Calculated properties

| crystal | space group | system | method | remark | result |
|---|---|---|---|---|---|
| a shorted capacitor of wurtzite Al0.67Sc0.33N (0001) between Mo(110) electrodes | - | 8 cation planes thick, ordered alloy with zigzag chains of the rarer cation, bcc Mo strained to fit the film, single domain, with 1/3 F added for each outermost cation at its top interface, polarized away from the top interface, at the interface that the polarization points toward | r2SCAN+rVV10 | not checked against measurements; an interface reacted | surface density of contacts between the film's N and the electrode's Mo 1.2 per nm²; shortest contact distance between film N and electrode Mo atoms 2.65 Å; mean contact distance d(N_film–Mo_electrode) 2.65 Å; surface density of contacts between the film's Al and the electrode's Mo 19.3 per nm²; shortest contact distance between film Al and electrode Mo atoms 2.74 Å; mean contact distance d(Al_film–Mo_electrode) 2.99 Å |
| dizirconium silicide | I4/mcm | site-exchange disorder, long-range order parameter 0.74, where 1 is ordered and 0 random, atoms at rest, averaged over directions | PBEsol + Kubo-Greenwood | not checked against measurements | residual electrical resistivity 177 micro-ohm cm |
| wurtzite AlN | P63mc | Co on Al's site, charge -2, spin 1, about C1 symmetry, nucleus: N with 4 Al at 1.88 to 1.90 Å, 3.14 Å from the atom with the most spin | PBEsol on HSE06 geometries | - | ¹⁴N Fermi contact hyperfine constant 2.50 MHz; dipolar hyperfine coupling T of ¹⁴N (A∥ = A_iso + 2T) 0.43 MHz; e²Qq/h (¹⁴N) -0.06 MHz; Voronoi spin population of the atom 0.015 electrons |
| clean m-ZrO2(-111) surface with an adsorbed Mo_4 cluster | - | lowest form found, unreacted with the surface | rev-vdW-DF2 | the same calculation in r2SCAN+rVV10 missed its lab check | energy per atom relative to the bulk metal 2.44 eV; mean adsorption energy per atom relative to free atoms (positive = exothermic) 4.32 eV; energy cost of dividing into two surface-bound clusters with 2 and 2 atoms 2.84 eV |
| TaC | Fm-3m | In migration by the vacancy mechanism, on C's site, paired with a vacancy of C, rich limits set by the pure elements or spontaneous vacancies, ignoring other compounds | RPBE on r2SCAN geometries | the same calculation in r2SCAN missed its lab check; diffusion in real samples may be far faster | activation energy for diffusion including vacancy formation in the tantalum-rich limit 2.69 eV; activation energy for diffusion including vacancy formation in the carbon-rich limit 3.11 eV |
| Al3Hf | I4/mmm | free-standing 1.11 nm thick (001) film, D022 structure, 5 atomic layers, both faces Al-terminated | r2SCAN meta-GGA | this method missed its lab check on elements' work functions | WF 4.29 eV |
| RhSi | Pnma | Na on Si's site | r2SCAN meta-GGA | not checked against measurements | Na impurity formation energy, referenced to bulk Na and bulk Si 3.27 eV |
| Si(001) with an overlayer of Si3N4 | - | N atom (bonded to 1 H at 1.03 Å and 3 Si at 1.79 to 2.00 Å; bonded to the added H; 0.2 Å into the amorphous Si3N4 from the interface) at interstitial H (charge +1; 0.4 Å into the Si from the interface) in a stack | PBEsol ΔSCF on HSE06 geometries | atoms' shifts narrowly missed their lab check; one small model of the interface | N 1s CLS vs. the same atom with the defect absent 2.07 eV; initial-state component of the N 1s CLS vs. the same atom in the defect-free cell 2.02 eV; final-state contribution to the N 1s core-level shift relative to the same atom without the defect 0.05 eV |